Y2RbCsSe4 (space group P-6m2, hexagonal) by r2SCAN meta-GGA => hole effective mass (harmonic mean over directions) 0.644 m_0
AuCsH3 (space group I4/mmm, tetragonal) by DFT (PBEsol) => hole effective mass (harmonic mean over directions) 0.475 m_0, G_Hill 8.00 GPa, E_VRH 20.53 GPa, elastic modulus C11 29.21 GPa, elastic modulus C12 4.48 GPa
AlSiS3 (space group P-31m, trigonal) by r2SCAN+D3(BJ) => hole effective mass (harmonic mean over directions) 1.329 m_0, G_Hill 24.14 GPa, E_VRH 60.87 GPa, elastic modulus C11 177.2 GPa, elastic modulus C12 42.42 GPa, elastic modulus C13 6.58 GPa
Ga2Al3InSe5S (space group Cm, monoclinic) by mBJ => hole effective mass (harmonic mean over directions) 0.540 m_0
TlNbOF4 (space group C2) by HLE16 (remark: doubtful) => hole effective mass (harmonic mean over directions) 2.082 m_0
Na3LiAu4Br8 (space group R-3m) by HSE06 hybrid DFT (remark: doubtful) => hole effective mass (harmonic mean over directions) 1.500 m_0
Zn3BeS4 (space group I-42m, tetragonal) by DFT (PBEsol) => hole effective mass (harmonic mean over directions) 0.419 m_0, G_Hill 40.66 GPa, E_VRH 104.9 GPa, elastic modulus C11 118.3 GPa, elastic modulus C12 65.76 GPa
AcCsS2 (space group R3m, rhombohedral) by mBEEF (remark: doubtful) => hole effective mass (harmonic mean over directions) 1.302 m_0
Mg2SeI2 (space group P-3m1, trigonal) by r2SCAN+D3(BJ) => hole effective mass (harmonic mean over directions) 0.543 m_0
Mg4CaBa3P4H4 (space group I4mm, tetragonal) by AM05 => hole effective mass (harmonic mean over directions) 1.419 m_0
LaLuO3 (space group C2/m) by r2SCAN-L (remark: doubtful) => hole effective mass (harmonic mean over directions) 2.347 m_0
NbMgCaN3 (space group C2, monoclinic) by optB88-vdW => hole effective mass (harmonic mean over directions) 0.593 m_0
CsRbInBiI6 (space group R3) by AM05 => hole effective mass (harmonic mean over directions) 0.087 m_0
Mg4SnTeSe4 (space group Cm) by DFT (PBEsol) (remark: doubtful) => hole effective mass (harmonic mean over directions) 0.948 m_0
Fr2AsOF5 (space group I4mm, tetragonal) by TASK (remark: doubtful) => hole effective mass (harmonic mean over directions) 3.655 m_0
ZnCaSO (space group Pmm2, orthorhombic) by optB88-vdW+U (remark: doubtful) => hole effective mass (harmonic mean over directions) 0.681 m_0
YSbS3 (space group P21/m) by r2SCAN+SOC => hole effective mass (harmonic mean over directions) 0.708 m_0
CdBa2Sb2 (space group Cmc21, orthorhombic) by r2SCAN meta-GGA => hole effective mass (harmonic mean over directions) 0.280 m_0
In5YO9 (space group Cm, monoclinic) by r2SCAN meta-GGA => hole effective mass (harmonic mean over directions) 1.308 m_0
Ga5P4Sb (space group I-4) by DFT (PBEsol) => hole effective mass (harmonic mean over directions) 0.188 m_0, G_Hill 47.66 GPa, E_VRH 118.3 GPa, elastic modulus C11 130.6 GPa, elastic modulus C12 44.21 GPa
Fr3KBr2Cl2 (space group Cmmm) by DFT-LDA (remark: doubtful) => hole effective mass (harmonic mean over directions) 1.283 m_0
Pd4Zr3Sb2As2 (space group I-42m, tetragonal) by HSE06 hybrid DFT => hole effective mass (harmonic mean over directions) 0.339 m_0
Ra2TeH2 (space group I4/mmm, tetragonal) by DFT (PBEsol) => hole effective mass (harmonic mean over directions) 1.401 m_0, G_Hill 16.69 GPa, E_VRH 42.53 GPa, elastic modulus C11 65.02 GPa, elastic modulus C12 15.69 GPa
KRb4F5 (space group I4/mmm, tetragonal) by r2SCAN meta-GGA (remark: doubtful) => hole effective mass (harmonic mean over directions) 2.950 m_0
Ta2SbO7F (space group Cmmm) by DFT-LDA (remark: doubtful) => hole effective mass (harmonic mean over directions) 2.207 m_0
YHBrI (space group P-3m1, trigonal) by HSE06+D3 (remark: doubtful: differences from other cells or methods may come from unequal k-meshes, smearings or other settings) => hole effective mass (harmonic mean over directions) 0.955 m_0
SrGe2O5 (space group P-1, triclinic) by DFT (PBEsol) (remark: doubtful) => hole effective mass (harmonic mean over directions) 2.692 m_0
W2AgLaO8 (space group I-4, tetragonal) by DFT (PBEsol) (remark: doubtful) => hole effective mass (harmonic mean over directions) 5.700 m_0
Tl2MgSiTe4 (space group I-42m, tetragonal) by HSEsol => hole effective mass (harmonic mean over directions) 0.484 m_0
Re2SSeTe2 (space group P-1, triclinic), two-dimensional structure, 3 layers by optB88-vdW => hole effective mass (harmonic mean over directions) 1.155 m_0
YAgS2 (space group P-421m) by DFT (PBEsol) => hole effective mass (harmonic mean over directions) 0.622 m_0, G_Hill 33.25 GPa, E_VRH 86.31 GPa, elastic modulus C11 113.3 GPa, elastic modulus C12 58.17 GPa, elastic modulus C13 51.51 GPa
Ag2N2C2SO (space group Pm) by rev-vdW-DF2 => hole effective mass (harmonic mean over directions) 0.815 m_0, G_Hill 4.21 GPa, E_VRH 11.58 GPa, highest Γ-point phonon frequency of the simulation cell 2196 1/cm, Poisson's ratio (Voigt–Reuss–Hill average) 0.374